Calculated properties

[r²SCAN with HSE06 band edges] Li8N2Te in I41md, Eu on Li's site, site 8b at 0 0.15 0.18: FWHM at 300 K of the luminescence from electron capture by a centre of charge +2 = 0.42 eV
[r²SCAN] LaB2C2(1 0 0) slab in P4/mbm, terminated by a half-occupied layer of La over B: outward relaxation of surface La atoms relative to the slab center = -0.14 Å
[r²SCAN with HSE06 band edges] Ca5ZnO6 in C2/m, Zn vacancy, in the growth that favours it most: defect formation energy ΔH_D,q (q = +3, E_F = E_V) = 2.58 eV, defect formation energy ΔH_D,q (q = +2, E_F = E_V) = 2.92 eV, defect formation energy ΔH_D,q (q = -1, E_F = E_V) = 4.03 eV, defect formation energy ΔH_D,q (q = -2, E_F = E_V) = 5.26 eV
[HSE] baddeleyite-type HfO2, point defect K_i (remark: further charges may be stable): no-phonon line energy for hole trapping by the defect in charge state 0 = 5.18 eV, reorganisation energy λ for hole capture by a centre of charge 0 = 0.60 eV, average phonon energy for hole capture in charge state 0 = 69 meV, lower limit on the Huang–Rhys factor for hole capture by a center of charge 0 = 8.7, classical barrier ΔE_b for non-radiative hole capture in the 0 charge state = 8.78 eV, luminescence band maximum for radiative capture of a hole by the defect with charge 0 = 4.58 eV
[r²SCAN with HSE06 band edges] Cu2BaO2 in I41/amd, point defect H_i, defect formation energy minimized over growth conditions: formation energy for E_F in the middle of the band gap = 1.77 eV
[r²SCAN+rVV10] Bi5Y6Se(1 0 -1) slab in C2/m, terminated by Bi5Y6Se over Bi5Y6Se: surface energy σ = 0.66 J/m^2
[r²SCAN+rVV10] BaMnS2 in Cmcm, (010) surface, ending in S over Ba: calculated band gap at the surface = 1.45 eV
[r²SCAN+rVV10 with HSE06 band edges] Ca8SrAs6 in R-3: p-type pinning level above the valence band edge = 0.19 eV, n-type pinning energy below the conduction band minimum = 0.27 eV